We ran rev-vdW-DF2//r2SCAN+rVV10 on the reaction O-H* + TiCl4 → O-TiCl3* + HCl at a full inhibitor layer of bis(dimethylamino)dimethylsilane (bound by SiMe2(NMe2)2 + H* → SiC4H12N* + C2H7N; 2.1 per nm²), less one molecule per cell, on amorphous SiO₂ with 4.1×10¹⁴ OH/cm² (in-plane cell area 1.45 nm²) (remark: not checked against measurements; a higher saddle may lie on the way; an unconfirmed saddle; one patch of a glass that a learned potential made; the reference layer relaxed to a lower form; the slab has a lower form) and found that its transition-state energy (relative to the separated reactants) is 0.20 eV and its activation barrier (from the adsorbed state) is 0.47 eV.
When the reaction Hf(NMe2)4 → C8H23HfN4* + H* (by C-H scission; Hf(NMe2)4 = tetrakis(dimethylamido)hafnium) at a full inhibitor layer of benzenethiol (bound by PhSH → C6H5* + S* + ½ H2; 1.9 per nm²) on clean (0001) surface of ruthenium (in-plane cell area 1.57 nm²) is calculated with r2SCAN+rVV10 (remark: not checked against measurements; the inhibitors move aside, over an unknown barrier), the transition-state energy (relative to the separated reactants) is 0.36 eV, the activation barrier (from the adsorbed state) is 1.29 eV, the shift of the transition-state energy by the inhibitor (inhibited less uninhibited surface, each at its best site) is 3.93 eV and the reaction energy (from the separated reactants to the adsorbed products) is -0.45 eV.
We ran r2SCAN+rVV10 on the reaction [C6H6N]* + MoO2Br2 → Br* + [C6H6N]MoO2Br at a full inhibitor layer of aniline (bound by aniline → C6H6N* + ½ H2; 4.5 per nm²) on bare (100) face of TiN (in-plane cell area 1.78 nm²) (remark: not checked against measurements; from a constrained structure, not a true saddle; the top may be a constrained point on the way into the layer) and found that its transition-state energy (relative to the separated reactants) is 1.52 eV.
When the reaction Ru(tmm)(CO)3 → Ru(tmm)(CO)2* + CO* (Ru(tmm)(CO)3 = tricarbonyl(trimethylenemethane)ruthenium) at a full inhibitor layer of trimethoxy(propyl)silane (bound by Si(nPr)(OMe)3 → SiC5H13O2* + CH2O* + ½ H2; 2.0 per nm²) on clean (110) surface of tungsten (in-plane cell area 1.48 nm²) is calculated with rev-vdW-DF2//r2SCAN+rVV10 (remark: not checked against measurements; other bonds change too; the inhibitors move aside, over an unknown barrier; the top may be a constrained point on the way into the layer), the transition-state energy (relative to the separated reactants) is 1.59 eV and the shift of the transition-state energy by the inhibitor (inhibited less uninhibited surface, each at its best site) is 6.51 eV.
When the reaction N-[C3H7Cl2Si]* + Ru(EtCp)2 → N-Ru(EtCp)* + [C3H7Cl2Si]EtCp (Ru(EtCp)2 = bis(ethylcyclopentadienyl)ruthenium) at a full inhibitor layer of trichloro(propyl)silane (bound by Si(nPr)Cl3 + H* → SiC3H7Cl2* + HCl; 2.6 per nm²) on amorphous Si3N4 with 4.3 NH2 and 4.3 NH per nm² (1.16 nm² cell) is calculated with HSE06-D3(BJ)//r2SCAN+rVV10 (remark: not checked against measurements; from a constrained structure, not a true saddle; its edge-sharing tetrahedra may be unusually reactive; one patch of a glass that a learned potential made; the slab has a lower form), the transition-state energy (relative to the separated reactants) is 5.58 eV and the activation barrier (from the adsorbed state) is 6.49 eV.
We ran rev-vdW-DF2//r2SCAN+rVV10 on the reaction Hf(NMe2)4 → HfC8H24N4(H)* (in which the surface's O-H bond parts, with what it took from the surface in brackets; Hf(NMe2)4 = tetrakis(dimethylamido)hafnium) at a full inhibitor layer of butylphosphonic acid (bound by BuPO3H2 + OH* → PC4H10O3* + H2O; 3.3 per nm²) on amorphous HfO₂ with 6.7×10¹⁴ OH/cm² (in-plane cell area 1.19 nm²) (remark: not checked against measurements; an unconfirmed saddle; one patch of a glass that a learned potential made) and found that its transition-state energy (relative to the separated reactants) is 0.68 eV, its activation barrier (from the adsorbed state) is 1.38 eV and its shift of the transition-state energy by the inhibitor (inhibited less uninhibited surface, each at its best site) is 2.56 eV.
When the reaction [C6H6N]* + GaMe3 → Me* + [C6H6N]GaMe2 (GaMe3 = trimethylgallium) at a full inhibitor layer of aniline (bound by aniline + OH* → C6H6N* + H2O; 4.5 per nm²) on amorphous Al₂O₃ with 7.2×10¹⁴ OH/cm² (in-plane cell area 1.11 nm²) is calculated with HSE06-D3(BJ)//r2SCAN+rVV10 (remark: not checked against measurements; from a constrained structure, not a true saddle; one patch of a glass that a learned potential made; the slab has a lower form), the transition-state energy (relative to the separated reactants) is 2.22 eV and the activation barrier (from the adsorbed state) is 2.66 eV.
We ran rev-vdW-DF2//r2SCAN+rVV10 on the reaction RuCp2 → C10H9Ru* + H* (by C-H scission; RuCp2 = bis(cyclopentadienyl)ruthenium) at a full inhibitor layer of ethanol (bound by EtOH → C2H5O* + ½ H2; 4.7 per nm²), less one molecule per cell, on clean (111) surface of copper (in-plane cell area 1.48 nm²) (remark: not checked against measurements; an unconfirmed saddle; the inhibitors move aside, over an unknown barrier) and found that its transition-state energy (relative to the separated reactants) is 1.25 eV, its activation barrier (from the adsorbed state) is 1.73 eV and its shift of the transition-state energy by the inhibitor (inhibited less uninhibited surface, each at its best site) is 0.79 eV.
We ran PBE0-D3(BJ) on r2SCAN+rVV10 geometries on the reaction Si-N + NH3 → Si-NH2 + H-N of one molecule with one Si-N bond in Hf₂Si₂O₅N₂ glass (at one 1.78 Å bond picked for a low transition state and for a low product, with the attacked Si bonded to 3 O and 1 N, and the leaving N to 3 Si at angles of 116° and 120° to the bond) (remark: barely checked against measurements; a learned potential made the glass; probably about 0.2 eV too low, to judge by coupled cluster on molecules; the search is unsure in glasses with a metal) and found that its transition-state energy (relative to the free gas and the empty glass) is 0.00 eV and its activation barrier (from the molecule's lowest state beside the bond) is 0.25 eV.
We ran optB88-vdW//r2SCAN+rVV10 on the reaction [C2H5S]* + MoCl5 → Cl* + [C2H5S]MoCl4 at a full inhibitor layer of ethanethiol (bound by EtSH → C2H5S* + ½ H2; 5.9 per nm²) on clean (110) surface of molybdenum (in-plane cell area 1.54 nm²) (remark: not checked against measurements; from a constrained structure, not a true saddle; the products lie above the transition state; the top may be a constrained point on the way into the layer) and found that its transition-state energy (relative to the separated reactants) is -0.78 eV.